First-principles data

Calculations on a shorted MIM capacitor with a wurtzite Al0.67Sc0.33N(0001) dielectric and Pt(111) electrodes (film: 10 cation layers, single domain, alloy ordering: zigzag minority-cation chains, electrodes: FCC Pt strained to film, interfaces: abrupt) with RPBE on r2SCAN+rVV10 geometries (remark: not checked against measurements) yield an out-of-plane electric field in the film (negative when opposite to the polarization) of 1.3 MV/cm. With LDA on r2SCAN+rVV10 geometries, we obtain for a polar Pca2_1 Hf0.5Zr0.5O2(001) slab between the Ti faces of two TiN(111) electrodes shorted together (8 cation planes thick, ordered alloy, rock-salt TiN strained to fit the film, abrupt single-domain model, polarization counted from cubic fluorite, with 1 O added for each outermost cation at its top interface, polarized away from the top interface) (remark: not checked against measurements; the film became distorted at an interface) an out-of-plane electric field in the film (negative when opposite to the polarization) of -5.2 MV/cm. With TASK on r2SCAN+rVV10 geometries, we obtain for a shorted MIM capacitor with a wurtzite Al0.67Sc0.33N(0001) dielectric and Al(111) electrodes (8 cation planes thick, ordered alloy with zigzag chains of the rarer cation, fcc Al strained to fit the film, abrupt single-domain model, with 1 N added for each outermost cation at its top interface, polarized away from the top interface) (remark: not checked against measurements; an electrode reconstructed) an out-of-plane electric field in the film (negative when opposite to the polarization) of -3.5 MV/cm. Calculations on a polar Pca2_1 HfO2(001) slab between the O faces of two RuO2(100) electrodes shorted together (8 cation planes thick, rutile RuO2 strained to fit the film, abrupt single-domain model, polarization counted from cubic fluorite) with TASK on r2SCAN+rVV10 geometries (remark: not checked against measurements; an electrode reconstructed; sensitive to spin) yield an out-of-plane electric field in the film (negative when opposite to the polarization) of -10.6 MV/cm. With RPBE on r2SCAN+rVV10 geometries, we obtain for a shorted MIM capacitor with a wurtzite AlN(0001) dielectric and Ni(111) electrodes (film thickness 8 cation planes, face-centered cubic nickel strained in-plane to match the film, atomically sharp interfaces, single-domain state) (remark: not checked against measurements) an out-of-plane electric field in the film (negative when opposite to the polarization) of 1.4 MV/cm. With TASK on r2SCAN+rVV10 geometries, we obtain for an orthorhombic (Pca2_1) Hf0.5Zr0.5O2(001) ferroelectric capacitor with W(110) electrodes at zero bias (monodomain layer 8 cation planes thick, ordered cation sublattice, abrupt junctions, bcc W strained to be commensurate with the layer, P measured from cubic fluorite, O-rich upper interface (1/6 extra per outermost cation), polarized toward it) (remark: not checked against measurements) an out-of-plane electric field in the film (negative when opposite to the polarization) of 1.7 MV/cm. Calculations on an orthorhombic (Pca2_1) Hf0.5Zr0.5O2(001) ferroelectric capacitor with Mo(110) electrodes at zero bias (8 cation planes thick, ordered alloy, bcc Mo strained to fit the film, abrupt single-domain model, polarization counted from cubic fluorite, with 1 O added for each outermost cation at its top interface, polarized toward the top interface) with LDA on r2SCAN+rVV10 geometries (remark: not checked against measurements) yield an out-of-plane electric field in the film (negative when opposite to the polarization) of 0.0 MV/cm. Calculations on the short-circuited MoN/wz-AlN/MoN heterostructure (Mo-terminated electrodes, all layers (0001)-oriented) (single-domain film of 8 cation layers, abrupt interfaces, NiAs-type MoN coherently strained to the film) with r2SCAN+rVV10 (remark: not checked against measurements) yield an out-of-plane electric field in the film (negative when opposite to the polarization) of 3.7 MV/cm. With RPBE on r2SCAN+rVV10 geometries, we obtain for the Ag(001)/P4mm-PbZr0.5Ti0.5O3(001)/Ag(001) junction in short circuit (17 cation planes thick, ending in (Zr,Ti)O2, ordered alloy, fcc Ag strained to fit the film, abrupt single-domain model) (remark: not checked against measurements; sensitive to the k-mesh; a band edge is near the Fermi level in r2SCAN+rVV10, so carriers may spill into the film) an out-of-plane electric field in the film (negative when opposite to the polarization) of -4.5 MV/cm. Calculations on FE Hf0.5Zr0.5O2(111) (Pca2_1) between (111)-oriented silver plates with no voltage across them (6 cation layers thick, ordered alloy, fcc Ag strained to match the film, abrupt interfaces, single domain, polarization relative to cubic fluorite) with TASK on r2SCAN+rVV10 geometries (remark: not checked against measurements; the electrode is strained by up to 6.6%; an electrode reconstructed) yield an out-of-plane electric field in the film (negative when opposite to the polarization) of -5.2 MV/cm. With TASK on r2SCAN+rVV10 geometries, we obtain for a shorted capacitor of tetragonal (P4mm) BaTiO3 (001) between Ru-ended RuAl(001) electrodes (17 cation planes thick, ending in TiO2, CsCl-type RuAl strained to fit the film, abrupt single-domain model) (remark: not checked against measurements; the electrode is strained by up to 5.9%; carriers spilled into the film in r2SCAN+rVV10, so barriers and fields reflect a pinned band edge, not the interface) an out-of-plane electric field in the film (negative when opposite to the polarization) of -2.4 MV/cm. Calculations on a shorted metal-insulator-metal capacitor with NiAl(110) electrodes and a wurtzite AlN(0001) dielectric (single-domain film of 8 cation layers, abrupt interfaces, CsCl-type NiAl coherently strained to the film) with PBEsol on r2SCAN+rVV10 geometries (remark: not checked against measurements; the electrode is strained by up to 6.0%) yield an out-of-plane electric field in the film (negative when opposite to the polarization) of 2.3 MV/cm. With RPBE on r2SCAN+rVV10 geometries, we obtain for an orthorhombic (Pca2_1) Hf0.5Zr0.5O2(111) ferroelectric capacitor with Ru(0001) electrodes at zero bias (6 cation planes thick, ordered alloy, hcp Ru strained to fit the film, abrupt single-domain model, polarization counted from cubic fluorite, with Y in place of all the outermost cations and 1/2 O removed for each outermost cation at its top interface, polarized away from the top interface) (remark: not checked against measurements) an out-of-plane electric field in the film (negative when opposite to the polarization) of -3.6 MV/cm. With LDA on r2SCAN+rVV10 geometries, we obtain for an orthorhombic (Pca2_1) ZrO2(001) ferroelectric capacitor with W(110) electrodes at zero bias (8-cation-layer film, bcc-W strained to the film lattice, abrupt monodomain model, polarization referenced to the cubic fluorite phase) (remark: not checked against measurements) an out-of-plane electric field in the film (negative when opposite to the polarization) of 0.6 MV/cm. With r2SCAN+rVV10, we obtain for a shorted capacitor of wurtzite Al0.67Sc0.33N (0001) on Pt(111) and under Al(111) (8 cation planes thick, ordered alloy with zigzag chains of the rarer cation, fcc Pt and fcc Al strained to fit the film, abrupt single-domain model, polarized toward the top interface) (remark: not checked against measurements) an out-of-plane electric field in the film (negative when opposite to the polarization) of -4.1 MV/cm. With RPBE on r2SCAN+rVV10 geometries, we obtain for a short-circuited SrRuO3/PbTiO3/SrRuO3 (001) capacitor with a tetragonal P4mm film and SrO-terminated electrodes (film: 21 cation layers, termination: TiO2, electrodes: SrRuO3 (cubic perovskite) strained to the film, model: abrupt single-domain) (remark: not checked against measurements; sensitive to spin; carriers spilled into the film in r2SCAN+rVV10, so barriers and fields reflect a pinned band edge, not the interface) an out-of-plane electric field in the film (negative when opposite to the polarization) of -3.8 MV/cm. With r2SCAN+rVV10, we obtain for an orthorhombic (Pca2_1) ZrO2(001) ferroelectric capacitor with Re(0001) electrodes at zero bias (film thickness: 8 cation planes, electrodes: hcp Re strained to the film, interfaces: abrupt, single domain, P reference: cubic fluorite) (remark: not checked against measurements; the electrode is strained by up to 6.0%) an out-of-plane electric field in the film (negative when opposite to the polarization) of 3.4 MV/cm. Calculations on a shorted MIM capacitor with a wurtzite AlN(0001) dielectric and Pt(001) electrodes (film thickness 8 cation planes, face-centered cubic platinum strained in-plane to match the film, atomically sharp interfaces, single-domain state) with r2SCAN+rVV10 (remark: not checked against measurements) yield an out-of-plane electric field in the film (negative when opposite to the polarization) of 1.0 MV/cm. Calculations on t-BaTiO3(001) (space group P4mm) between TiC(001) electrodes in short circuit (17 cation planes thick, ending in BaO, rock-salt TiC strained to fit the film, abrupt single-domain model) with RPBE on r2SCAN+rVV10 geometries (remark: not checked against measurements; the electrode is strained by up to 8.2%; carriers spilled into the film in r2SCAN+rVV10, so barriers and fields reflect a pinned band edge, not the interface) yield an out-of-plane electric field in the film (negative when opposite to the polarization) of 0.7 MV/cm. With PBEsol on r2SCAN+rVV10 geometries, we obtain for a polar Pca2_1 ZrO2(001) slab between the C faces of two TaC(111) electrodes shorted together (NaCl-type TaC strained onto a film of 8 cation planes, sharp-interface monodomain model, polarization relative to the cubic CaF₂-type structure) (remark: not checked against measurements; an electrode reconstructed) an out-of-plane electric field in the film (negative when opposite to the polarization) of 0.1 MV/cm. Calculations on the Pt(001)/P4mm-PbTiO3(001)/Pt(001) junction in short circuit (17 cation planes thick, ending in PbO, fcc Pt strained to fit the film, single domain, with Ba in place of all the outermost cations at its top interface, polarized away from the top interface) with LDA on r2SCAN+rVV10 geometries (remark: not checked against measurements; an interface reacted) yield an out-of-plane electric field in the film (negative when opposite to the polarization) of -1.6 MV/cm. Calculations on a wurtzite AlN (0001) film sandwiched between short-circuited IrO2-terminated SrIrO3(001) electrodes (8 cation planes thick, cubic perovskite SrIrO3 strained to fit the film, single domain) with TASK on r2SCAN+rVV10 geometries (remark: not checked against measurements; an electrode reconstructed; an interface reacted) yield an out-of-plane electric field in the film (negative when opposite to the polarization) of -3.1 MV/cm. Calculations on a shorted capacitor of polar (Pca21) Hf0.5Zr0.5O2 (001) on Ti-ended TiN(111) and under W(110) (8 cation planes thick, ordered alloy, rock-salt TiN and bcc W strained to fit the film, abrupt single-domain model, polarization counted from cubic fluorite, polarized away from the top interface) with RPBE on r2SCAN+rVV10 geometries (remark: not checked against measurements; the film became distorted at an interface) yield an out-of-plane electric field in the film (negative when opposite to the polarization) of -4.4 MV/cm. With LDA on r2SCAN+rVV10 geometries, we obtain for t-PbTiO3(001) (space group P4mm) between TiN(001) electrodes in short circuit (16 cation planes thick, ending in TiO2 below and PbO above, rock-salt TiN strained to fit the film, abrupt single-domain model, polarized toward the top interface) (remark: not checked against measurements; the electrode is strained by up to 8.1%; sensitive to the k-mesh; carriers spilled into the film in r2SCAN+rVV10, so barriers and fields reflect a pinned band edge, not the interface) an out-of-plane electric field in the film (negative when opposite to the polarization) of -0.6 MV/cm.